We ran PBEsol on a sodium-on-palladium substitution (Na_Pd) in L12 FePd3 (1 out of 24) and found that its unit-cell parameter a is 3.834 Å, its average nearest-neighbor distance at the 12-coordinate dopant site is 2.742 Å and its atomic volume change ΔΩ/Ω0 is 0.641 %.
We ran PBEsol on a (110)-oriented LaYInGa surface in P4mm, #99 (10.4 Å thick film) and found that its surface energy σ is 1.0 J/m².
When Sr3CaSn2O8 in Amm2 is calculated with rigid-ion Morse (force field) (remark: doubtful: the cell and its end members may not have kept one structure), the alloy formation enthalpy from the I4/mmm parent compounds Sr2SnO4 and Ca2SnO4 is 8.695 meV/atom.
We ran r²SCAN on a (11-20)-oriented CdHg4Se2Te3 surface in R3m, #160 (9.0 Å thick film) and found that its ⟨dNN⟩ is 2.695 Å, its separation of the film's two opposite outermost atomic planes is 7.706 Å and its shortest interatomic contact is 2.590 Å.
When a neutral yttrium monovacancy (V_Y) (site 1 of 3) in Y5Sc3As8 in R-3m, #166 (32-atom supercell) is calculated with HSE06, the computed E_LUMO − E_HOMO is 0.000 eV.
When a (110)-oriented Sc5Ru4Rh surface in P4/mmm, #123 (9.0 Å thick film) is calculated with PBEsol, the WF is 4.1 eV.
When Ba2PbSrO4 in Cmmm, #65 is calculated with TASK, the computed band-gap energy is 3.7 eV.
We ran PBEsol+SOC on NiSi2 in Fm-3m, #225 and found that its average DOS within approximately ±0.4 eV of the Fermi level is 0.293 states/eV per atom.
When a (110)-oriented MoCo3Al2 surface in P4/mmm, #123 (7.7 Å thick film) is calculated with PBEsol, the surface energy σ is 2.7 J/m².
We ran r²SCAN on a magnesium-on-indium substitution (Mg_In) in PdIn in Pm-3m, #221 (1 out of 16) and found that its unit-cell parameter a is 3.265 Å, its average nearest-neighbor distance at the 8-coordinate dopant site is 2.832 Å and its atomic volume change ΔΩ/Ω0 is -0.690 %.
We ran r²SCAN on a neutral strontium monovacancy (V_Sr) (12-fold site) in Ba5Sr5Mg2 in C2/m, #12 (36-atom supercell) and found that its average displacement of first-nearest-neighbor atoms away from the defect site is -0.016 Å and its maximum host-atom displacement is 0.093 Å.
When P substituting for C in Zr2TiC in P-6m2 (1 in 8) is calculated with HSE06 (remark: doubtful: it includes the strain energy of another functional's geometry), the substitution energy is 0.1 eV.